Calculated properties

Task: estimate the r2SCAN result for cubic CaLaPt4 [#216].
Answer: density 13.73 g/cm³, energy above competing phases -13 meV/atom, cohesive energy 5.90 eV/atom and states at Fermi level 0.78 per eV per atom